crystal & space group & functional & ΔH_mix relative to TeO₃ (C2/m) and SeO₃ (C2/m) [meV atom⁻¹] \\
\hline
TeSeO₆ & C2 & PET-OMAD-S+D3(BJ) (machine-learned potential) & 14.72 \\